{"formula": "(110) surface of molybdenum with a 2×1 superstructure of oxygen in threefold hollows at half-monolayer coverage", "case": "surface O atom (bonded to 3 Mo, and to Sn of the adsorbate; 0.1 Å above the adsorbate-free surface's top heavy atom; one of 2 alike) beside intact adsorbed Sn(NMe2)4, coverage 0.89 per nm²", "xc": "PBEsol ΔSCF on r²SCAN+rVV10 geometries", "remark": "its lab check passed, but had no case like this", "binding energy of the O 1s photoemission line (zero at the Fermi level, calibrated using one measured line) [eV]": 530.77}